First-principles data

Ge(001)-2×1 with H termination outside the reaction site and one Sn substituted for the first atom's dimer partner, reaction Cl* + H* → HCl(g) (recombinative desorption) at neighbouring atoms of two dimers in one row (Ge-Cl and Ge-H), 2.56 nm² cell
functional: rev-vdW-DF2//r2SCAN+rVV10
remark: r2SCAN+rVV10 missed its lab check on barriers; no saddle was found
activation barrier: 1.85 eV

Hf2Ni2Sn (space group P42/mnm), r2SCAN structure
functional: r2SCAN+SOC + Boltzmann transport with a constant relaxation time
remark: the same calculation in r2SCAN missed its lab check on Hall coefficients for a constant mean free path; the mean Hall coefficient's sign depends on the scattering that is assumed
weak-field ordinary Hall coefficient at 295 K with the magnetic field along the a axis: 1.62 ×10⁻¹⁰ m³/C
low-field ordinary Hall coeff. (295 K, B ∥ c, n-type negative): 15.2 ×10⁻¹⁰ m³/C
directional mean of the ordinary Hall coefficient for ω_cτ ≪ 1 at 295 K (R_H < 0 for electrons): 6.15 ×10⁻¹⁰ m³/C

zinc-blende gallium(III) arsenide, missing Ga atom (V_Ga), in its lowest form at each charge
functional: DD-r2SCAN
lowest eigenvalue of the elastic dipole tensor in charge state -1, with the Fermi level at the VBM (positive for lattice expansion): -7.3 eV
intermediate principal value of the elastic dipole tensor (positive = expansive) for charge state -1, Fermi level at the VBM: -7.0 eV
maximum principal elastic dipole, charge -1, E_F − E_VBM = 0 (positive for expansion): -1.9 eV

reactant complex of the gas-phase insertion WH2Cp2 + SiCl2 → WH(SiHCl2)Cp2, singlet
functional: ωB97M-V//ωB97X-D3(BJ)
remark: not checked against measurements
ΔH(298 K) relative to separated reactants: -65.9 kJ mol⁻¹

silyl-transfer reaction HfF4 + SiH2Cl2 → Hf(SiHCl2)F3 + HF in the gas phase
functional: transition-state theory with Eckart tunneling on ωB97M-V//ωB97X-D3(BJ)
remark: not checked against measurements
log10 of the fraction of collisions leading to reaction at 100 °C (high-pressure limit): -32.5
log10 of the fraction of collisions leading to reaction at 200 °C (high-pressure limit): -26.6
log10 of the fraction of collisions leading to reaction at 300 °C (high-pressure limit): -22.7
log10 of the fraction of collisions leading to reaction at 400 °C (high-pressure limit): -20.0

H atom transfer from adsorbed CH3CHC to the Si-terminated (112) surface of tetragonal MoSi2, leaving CH2CHC*
functional: harmonic transition-state theory on r2SCAN+rVV10//rev-vdW-DF2
remark: the same calculation in rev-vdW-DF2 missed its lab check on barriers; the surface itself rearranges
log10 k_fwd (s⁻¹) at 200 °C: 7.2
log10 k_fwd (s⁻¹) at 300 °C: 8.2
log10 k_fwd (s⁻¹) at 400 °C: 8.9

gaseous Ti(CF3)(OMe)3, name: trimethoxo(trifluoromethyl)titanium
functional: ωB97X-D3(BJ)
central atom–ligand distance d(Ti–C): 2.150 angstrom
central atom–ligand distance d(Ti–O): 1.768 angstrom
angle C-Ti-O: 103 °
θ_O-Ti-O: 115 °

amorphous InGaZnO4, O atom (neighbours Zn at 1.91 Å (which has 4 O), In at 2.09 Å (5 O), In at 2.18 Å (6 O), In at 2.27 Å (6 O)), defect-free, quenched sample 4
functional: r2SCAN ΔSCF
remark: not checked against measurements; a learned potential made the glass
O 1s XPS binding energy shift vs. the mean over O atoms in the defect-free film: 0.19 eV

tBuCOOH adsorbed on Si0.5Ge0.5(100)-(2×1), with one H on each dimer atom, coverage 0.82 per nm², reacted: C5H11O2 (with H from the surface, on Si)
functional: RPBE-D3//r2SCAN+rVV10
remark: not checked against measurements; one random arrangement of the alloy; other products may be lower
reactive adsorption energy relative to the gas-phase molecule (negative = exothermic): -0.92 eV

chain-C6 adsorbed on Si-terminated MnP-type RhSi(011) (axes b < a < c), chain-C6: a chain of bare carbon atoms
functional: optB88-vdW//rev-vdW-DF2
remark: the same calculation in rev-vdW-DF2 missed its lab check
reaction energy of formation from gaseous CH4 and gaseous H2: 11.90 eV

Al replacing N in the TiN(001) / a-HfO2 / TiN(001) stack, 2.6 Å from the electrode's outer plane at interface 1, at a site bonded to 5 Ti, 8.6×10¹³ per cm²
functional: r2SCAN
remark: one site in one model; the defect moves or rebonds away from this site; includes a wider rearrangement of the stack; only its sign was checked against measurements
ΔΦ_e, positive for increasing effective work function: -0.09 eV

wurtzite-type Al0.75Sc0.25N with yttrium substituted on 8.33% of the cation sites, (0001) film at -3% biaxial strain, one quasi-random Al32Sc12Y4N48 cell
functional: PBEsol
remark: not checked against measurements
κ_⊥ (static, perpendicular to c, fixed strain): 10.06
c-axis static dielectric constant, strain-clamped: 12.45

Ir(PF3)2* → Ir(PF3)* + PF3* step on the Si-terminated IrSi(011) surface, indexed with b < a < c
functional: r2SCAN+rVV10//rev-vdW-DF2
remark: this method puts whole depositions too far uphill
reaction energy relative to isolated adsorbed species, without coadsorbate interactions: 0.65 eV

amorphous SiO2 with 4.1 OH per nm², C atom (in C12H34N4Zr; bonded to 3 H and N; one of 4 alike) of reacted Zr(NEtMe)4 (turned into C12H34N4Zr (with H2 from the slab, on O)), coverage 0.69 per nm²
functional: PBEsol ΔSCF on r2SCAN+rVV10 geometries
remark: its lab check passed, but had no case like this; one small patch, and a learned potential made the glass; the surface is metastable, as it has a lower form; other products may be lower
C 1s core-level binding energy (CLBE, from the surface's pre-adsorption vacuum level, aligned to one measured peak): 291.41 eV

amorphous In-Ga-Zn oxide (In:Ga:Zn = 1:1:4), O atom (bonded to 1 Ga and 3 Zn; to 1 Ga and 2 Zn without the defect; 2.60 Å from the defect) at an O vacancy holding two H (charge 0; as two H on metals; the missing O was bonded to 2 Ga and 1 Zn; nearest metals Zn at 1.9 Å, Ga at 1.9 Å, Ga at 2.1 Å, Ga at 3.0 Å and Ga at 3.1 Å)
functional: LAK on r2SCAN geometries
remark: such values missed their lab check; a learned potential made the glass; includes a lasting rearrangement of the glass
¹⁷O QCC (C_Q): -3.63 MHz

SiFN(CH3)2 adsorbed on the Si-terminated CoSi2(111) surface
functional: rev-vdW-DF2
remark: this method missed its lab check
formation energy with gas-phase CH4, NH3, SiH4, HF and H2 molecules as reference: -0.86 eV

Si22C22O33H66 supercell representing low-k OSG (SiCOH) with one terminal methyl per Si, reaction Si-CH3 + H2O → Si-OH + CH4 of one molecule with one Si-CH3 bond, at one 1.83 Å bond picked for a low product, with the attacked Si bonded to 3 O and 1 C, and the leaving C to 3 H and 1 Si at angles of 108°, 111° and 113° to the bond, at the transition state
functional: r2SCAN+rVV10
remark: the glass is a bond-switching model
magnitude of the imaginary frequency with all other glass atoms fixed: 1094 1/cm
interatomic distance from the attacked Si center to the leaving-group C: 2.14 angstrom
Si–O distance (attacked atom to the molecule's O): 1.85 angstrom
d(O_molecule–H_transferred): 1.25 angstrom
distance between the leaving C and the transferred H: 1.34 angstrom

MgCuSn (space group F-43m)
functional: PBEsol
length of lattice vector a: 6.154 angstrom
expt.: a = 6.22 Å

hydroxylated monoclinic HfO2(001), with 7.6 bridging OH per nm², reaction O-H* + AlMe3 → O-AlMe2* + CH4 (first ligand exchange), 1.06 nm² cell
functional: RPBE//r2SCAN+rVV10
remark: not checked against measurements
initial-state adsorption energy ΔE_ads (negative if energetically favourable): -0.25 eV
final-state energy with the by-product desorbed, referenced to the isolated reactants: -1.86 eV
E_rxn at the preferred site among those considered (non-interacting reactants to non-interacting products): -2.04 eV
reaction energy from isolated reactants to adsorbed products (before desorption): -1.71 eV
desorption energy of the gas-phase product: -0.15 eV

gas-phase reaction MoCl5 + NH3 → MoCl4(NH2) + HCl
functional: transition-state theory on r2SCAN-D4//PBE0-D3(BJ)
remark: not checked against measurements; the barrier from the reactants' complex may be much higher
log10 of the rate per molecule in s⁻¹ at a co-reactant partial pressure of 100 Pa and 200 °C: 0.7
log10 of the rate per molecule in s⁻¹ at a co-reactant partial pressure of 100 Pa and 300 °C: 1.0
log10 of the rate per molecule in s⁻¹ at a co-reactant partial pressure of 100 Pa and 400 °C: 1.2

bare AlN(10-10) surface, C atom (bonded to 3 H and C; one of 2 alike) of intact adsorbed iPrOH, coverage 1.08 per nm²
functional: r2SCAN+rVV10
remark: at best metastable, as a reacted form is lower
internuclear distance of the carbon-hydrogen bond: 1.09 angstrom
d(C–C): 1.51 angstrom
vertical position with respect to the top non-H surface atom prior to adsorption: 3.0 angstrom

SnO2 (P42/mnm) with Mo on 4.17% of the Sn sites (1.1×10²¹ cm⁻³), periodic array of neutral dopants, at the undoped r2SCAN lattice, no spin-orbit coupling
functional: r2SCAN
remark: not checked against measurements; dopant states pin the Fermi level, so the carrier count is an estimate
proportion of the CBM wavefunction residing on Mo: 1.0 %
CBM exchange splitting ΔE_ex (minority − majority): 0.012 eV

monoclinic ZrO2 (space group P21/c), Ga on Zr's site
functional: DD-RSH-CAM
remark: this method missed its lab check
maximum stable charge state: 1 e

bare MgO(100), surface O atom (bonded to 4 Mg, and to Al of the adsorbate; 0.4 Å above the adsorbate-free surface's top heavy atom) beside intact adsorbed AlCl3, coverage 0.71 per nm²
functional: r2SCAN+rVV10
O-Mg bond length (min): 2.23 angstrom
d_max(O–Mg): 2.26 angstrom
d(O–Al_ads): 1.78 angstrom

wurtzite GaN with 12.5% Sr and 12.5% Zr on the cation sublattice, stress-free, one quasi-random Ga36Sr6Zr6N48 cell
functional: r2SCAN+rVV10
volume per cation: 25.60 Å³
c/a: 1.594
mean wurtzite u value: 0.3825

ceria (cerium(IV) oxide), Cl interstitial defect (Cl_i)
functional: r2SCAN
Q_Bader(Cl), q = +5: 1.32 e
Q_Bader(Cl), q = +3: 0.89 e
Q_Bader(Cl), q = +1: 0.14 e
Q_Bader(Cl), q = -1: -0.51 e

orthorhombic Al2Ti (space group Cmmm, no. 65), Al self-interstitial (Al_i), with the a axis shorter than b
functional: RPBE + transition-state theory with r2SCAN vibrations
remark: the same calculation in r2SCAN missed its lab check on diffusion in compounds
log₁₀ of the defect's own diffusivity parallel to b (cm²/s, not multiplied by defect concentration) at 300 °C: -15.7

gas-phase DEA reaction e⁻ + SiN → Si⁻ + N, parent molecule: silicon mononitride
functional: CCSD(T)//ωB97X-D3(BJ)
remark: not checked against measurements
0 K thermochemical threshold energy: 2.91 eV

the gas-phase ion-pair formation e⁻ + Ir(MeCp) → Ir⁻ + MeCp⁺ + e⁻
functional: r2SCAN-D4//ωB97X-D3(BJ)
remark: not checked against measurements; a ground state's spin is unsure
0 K thermochemical threshold energy: 9.25 eV

reactant complex of the gas-phase reaction Si(CH3)3(NHSi(CH3)3) + SiF(OH)(OSiH3)2 → Si(CH3)3(OSiF(OSiH3)2) + Si(CH3)3(NH2), singlet; second reactant: a molecular model of a silanol beside a fluoride; surface modeled: silica
functional: ωB97X-D3(BJ)
S − S(separated reactants) at 298 K and 1 bar: -214.6 J/(mol K)
net charge of the first reactant fragment from Hirshfeld population analysis: 0.14 e

cubic molybdenum (Mo) (space group Im-3m, no. 229), under a constant hydrostatic pressure of 8 GPa, in tension along [111], other stresses relaxed, stress and strain counted from the hydrostatic state
functional: r2SCAN
lateral strain in the [1-10] direction at 1% elongation: -0.3 %
lateral strain in the [1-10] direction at 2.5% elongation: -0.8 %
lateral strain in the [1-10] direction at 5% elongation: -1.6 %
lateral strain in the [1-10] direction at 7.5% elongation: -2.3 %
lateral strain in the [1-10] direction at 10% elongation: -3.0 %
lateral strain in the [1-10] direction at 12.5% elongation: -3.7 %

the reaction CH2CHCHC* → CHCHCHC* + H* on Al/Ni-terminated NiAl(110)
functional: r2SCAN+rVV10//rev-vdW-DF2
remark: the same calculation in rev-vdW-DF2 missed its lab check
energy barrier for the surface reaction from the adsorbed initial state: 0.44 eV